compound  symmetry  case  functional  volume [Å³/atom]
potassium copper indium sulfide (KCuInS3)  Imm2, no. 44  -  DFT (PBE)  22
molybdenum rhenium sulfide (MoReS4)  P-6m2, no. 187  at 1 GPa  r2SCAN+rVV10  18